DFT results

[DFT-r2SCAN] Ti2AlN (P63/mmc, #194), Vac_Al migration, self-diffusion (remark: this method missed its lab check; diffusion in real samples may be far faster): diffusion activation energy at the equilibrium vacancy concentration, bulk Al reference = 4.05 eV
[DD-PBE0 on HSE06 geometries] β-silicon nitride, O in an interstitial position (O_i), charge -1, spin 1/2, about Cs symmetry, nucleus: Si with 4 N at 1.74 Å, 3.06 Å from the atom with the most spin (remark: this charge is never the stable one): ∫(ρ↑ − ρ↓) dV over the atom's Voronoi cell = -0.001 electrons